formula	space group	system	theory	result
YLu₂AlN	P4/mmm, tetragonal	-	HSE06 hybrid DFT	average DOS within approximately ±0.4 eV of the Fermi level 0.342 states/eV per atom
Zr₃AlC₂ MAX phase	-	-	DFT-LDA	average DOS within approximately ±0.4 eV of the Fermi level 0.313 states/eV per atom
ZrNiInSe₃	Cmcm, orthorhombic	neutral Ni on the Zr site (Ni_Zr), calculated in a cell of 36 atoms	r2SCAN+rVV10	average DOS within approximately ±0.4 eV of the Fermi level 0.583 states/eV per atom
TaNb₂MoC₂	P3m1, trigonal	Mn atom occupying a Ta lattice site (Mn_Ta), substitution level 1/4	DFT (PBEsol)	average DOS within approximately ±0.4 eV of the Fermi level 0.441 states/eV per atom; electron spin polarization in an energy window around EF 1.26 %; cell spin magnetic moment 1.695 μ_B; maximum spin magnetic moment on a single atom 1.674 μ_B
LaTi₂Zn₉	R3̄m, rhombohedral	-	r2SCAN+rVV10	average DOS within approximately ±0.4 eV of the Fermi level 0.391 states/eV per atom; electron spin polarization in an energy window around EF -9.07 %; maximum spin magnetic moment on a single atom 1.220 μ_B
MoPd7	Fmmm	-	r2SCAN+SOC	average DOS within approximately ±0.4 eV of the Fermi level 0.928 states/eV per atom
Nb₇Ru₆B₈	P6/m, hexagonal	-	r2SCAN meta-GGA	average DOS within approximately ±0.4 eV of the Fermi level 0.370 states/eV per atom
Ca₃Mg₄Ge₄	C2/m, monoclinic	-	r2SCAN meta-GGA	average DOS within approximately ±0.4 eV of the Fermi level 0.125 states/eV per atom